First-principles data

Mo3Sb (space group Pm-3n) was studied in r2SCAN+SOC, where its computed E_gap equals 0.0 eV.